a (101̄3) grain boundary in Ru with S substituted at both the large- and small-volume sites was studied in PET-MAD (a learned potential), where its segregation energy per defect equals -0.698 eV, its boundary energy equals -0.38 J/m² and its excess volume equals 1.09 Å.
a Σ17(410) grain boundary in Mo, second form, with its roomy atom taken out and S for its tight atom was studied in PET-MAD (a learned potential), where its segregation energy per defect equals -1.50 eV and its excess volume equals 0.843 Å.
Within PET-MAD (a learned potential, grain ang: 18, relaxed ang: 14), a Σ17(530) GB in Cu with O occupying interstitial position 1 is found to have a segregation energy per defect of -1.18 eV, a boundary energy of 0.399 J/m² and an excess volume of 0.406 Å.
Within LDA (VASP, on a learned potential's structure), a (20-23) grain boundary in Ru with O in hole 1 and O in hole 3 is found to have a segregation energy per defect of -1.67 eV.
a Σ5(310) grain boundary in Cu with a vacancy at the loose site in a 2-fold supercell was studied in PET-MAD (a learned potential), where its segregation energy per defect equals 0.102 eV and its excess volume equals 0.610 Å.
a (101̄1) grain boundary in ruthenium with carbon occupying interstitial position 1 was studied in r2SCAN (our DFT code, relaxing), where its segregation energy per defect equals -0.595 eV, its boundary energy equals -0.132 J/m² and its excess volume equals 0.463 Å.
Cu Σ3(112) with C_i at each of GB sites 1 and 2 was studied in PET-MAD (a learned potential), where its segregation energy per defect equals -0.0834 eV, its boundary energy equals 0.485 J/m² and its excess volume equals 0.618 Å.
Within PET-MAD (a learned potential), a Σ27(115) grain boundary in Cu (structure 2) with S at interstitial site 1 is found to have a segregation energy per defect of 0.132 eV and an excess volume of 1.04 Å.
a (213̄0) GB in Ru (configuration 2) with the two Ru atoms at the expanded and compressed sites removed was studied in PET-MAD (a learned potential), where its segregation energy per defect equals -0.528 eV, its boundary energy equals 3.42 J/m² and its excess volume equals 0.709 Å.